strontium dithionate (SrS2O6) (space group R3) | N12-SX | calculated energy gap 7.4 eV
Pt5Se7Te3 (space group Cm) | HSE06+D3(BJ) | calculated energy gap 0.0 eV
Ca2Mn2NP2 (010) (space group C2/m), 3.7-Å-thick slab | HSE06 | calculated energy gap 0.0 eV
Ga2GeSe (110) (space group I-42d), 6.1-Å-thick slab | HSE06 | calculated energy gap 0.7 eV
Ag3Cu7 (101) (space group P4/mmm), 5.6-Å-thick slab | HSE06 | calculated energy gap 0.0 eV
Ta2Nb2CrN5 (space group I4mm), (110) surface, 6.5 Å film | HSE06 (remark: not the ground state) | calculated energy gap 0.0 eV
MgNi2Al (space group P4/mmm), (110) surface, 6.1 Å film | HSEsol | calculated energy gap 0.0 eV
MgPd2Sr (11-20) (space group R-3m), 4.5-Å-thick slab | HSE03 | calculated energy gap 0.0 eV